{"formula": "cubic calcium fluoride", "case": "-3% biaxial strain in the (001) plane, other dimensions held", "xc": "r²SCAN", "calculated energy gap [eV]": 8.33, "experiment": "unstrained CaF2 (fluorite, Fm-3m): band gap = 12.0 eV"}
{"formula": "ordered Mg0.5Zn0.5O", "sg": "Pmn2_1, no. 31", "xc": "r²SCAN", "calculated energy gap [eV]": 2.28, "experiment": "Mg0.5Zn0.5O (alloy): band gap = 4.5 eV (film, metastable solid solution)"}
{"formula": "Mg3CdZn2O6", "sg": "Cm, no. 8", "xc": "PBE0@PBE", "calculated energy gap [eV]": 3.64}
{"formula": "InGaO3", "sg": "C2/m", "xc": "HSE06@PBE", "calculated energy gap [eV]": 3.03, "experiment": "band gap = 3.3 eV (β-Ga2O3 type, approximate)"}
{"formula": "BaSrHfSnO6", "sg": "F-43m, no. 216", "case": "+0.75% uniaxial strain along [110]", "xc": "GLLB-SC", "calculated energy gap [eV]": 6.96}
{"formula": "ordered Cd0.5Hg0.5S", "sg": "P3m1, no. 156", "xc": "HSE06+D3(BJ)", "calculated energy gap [eV]": 1.24}
{"formula": "Ti2TaVO8", "sg": "Cmm2, no. 35", "xc": "r²SCAN", "calculated energy gap [eV]": 0.00}
{"formula": "In3Ga2AlP6", "sg": "Cm", "case": "+2% uniaxial strain along [100]", "xc": "PBE0@PBE", "calculated energy gap [eV]": 2.20}
{"formula": "GaB2N3", "sg": "Imm2, no. 44", "case": "-0.8% biaxial strain in the (001) plane", "xc": "HSE06@PBE", "calculated energy gap [eV]": 4.08}
{"formula": "WTaS4", "sg": "P-6m2, no. 187", "case": "on the lattice of WReS4", "xc": "vdW-DF-cx", "calculated energy gap [eV]": 0.00}
{"formula": "Ga2AlP3", "sg": "I-4m2, no. 119", "case": "at 4 GPa", "xc": "GGA-PBE", "calculated energy gap [eV]": 1.58}
{"formula": "cesium strontium chloride", "sg": "Cm, no. 8", "case": "+1.5% uniaxial strain along [100], other dimensions held", "xc": "PBE0@PBE", "calculated energy gap [eV]": 7.15}
{"formula": "hafnium disulphide", "sg": "P-3m1, no. 164", "case": "on the lattice of HfSe2", "xc": "LDA (VWN)", "calculated energy gap [eV]": 1.12, "experiment": "HfS2 (P-3m1): band gap = 1.96 eV (n-type)"}
{"formula": "Cd3S2Se", "sg": "C2, no. 5", "case": "on the lattice of Hg3S2Se", "xc": "HSE06@PBE", "calculated energy gap [eV]": 0.96}
{"formula": "LiNbCl6", "sg": "R-3", "xc": "GGA-PBEsol", "calculated energy gap [eV]": 2.09}
{"formula": "CdGa2SnO6", "sg": "P-6m2, no. 187", "xc": "HSEsol", "calculated energy gap [eV]": 0.00}